First-principles data

compound; space group; method; result
Y₂RhZn; P2₁/m; r2SCAN meta-GGA; "unscreened plasma energy of free electrons 3.52 eV; least unscreened plasma energy over polarisations 2.62 eV; lowest plasmon 12.88 eV; plasmonic quality −ε1/ε2 at 633 nm 0.31; sunlight absorbed by an opaque piece 39 %; daylight through a 10 nm film 33 %"
BiIrO₄; P2₁/c; HSE06 hybrid DFT; "hole mass in the heaviest direction 1.9 m_e; hole density of states mass 2.4 m_e; effective density of valence states at 300 K 9.3e+19 per cm³"
YRuIn4; Pmma; r2SCAN meta-GGA; "width of hyperbolic range 0.00 eV; mean interband ε2 from 800 to 2500 nm 27"
Pt₅GaBi; P4/mmm; r2SCAN meta-GGA; "mean Bader basin volume (Pt) 18.3 Å³; mean Bader basin volume (Ga) 10.1 Å³; mean Bader basin volume (Bi) 20.4 Å³"
Ba₄NiRh₂Zn; P-6m2; r2SCAN+rVV10; volume 34.5 Å³ per atom
C₁₂H₁₈O₂S; P-1; r2SCAN+rVV10; formation energy -0.16 eV per atom
Zr6PdAl; I4/mmm; r2SCAN meta-GGA; resistivity times mean free path along worst axis 26.1 ×10⁻¹⁶ Ω m²
MgNi₆Al₅; Immm; r2SCAN meta-GGA; "interband ε2 (3 eV) 11; interband ε2 (5 eV) 8.3"
NdAuSn; P6₃/mmc; r2SCAN meta-GGA; bulk modulus 79 GPa
YRhPdIn; F-43m; r2SCAN meta-GGA; volume 18.6 Å³ per atom
Co₃In₂Ge₂; C2/m; r2SCAN meta-GGA; "plasma frequency 2.31 eV; rms Fermi velocity 2.84 ×10⁵ m/s; resistivity times mean free path 28.0 ×10⁻¹⁶ Ω m²; lowest plasma frequency 2.06 eV; highest plasma frequency 2.52 eV; resistivity times mean free path along best axis 24.7 ×10⁻¹⁶ Ω m²"
Y2Ru2Sn2C; C2/m; r2SCAN meta-GGA; "permittivity at 633 nm (ε1) 2.8; permittivity at 633 nm (ε2) 15"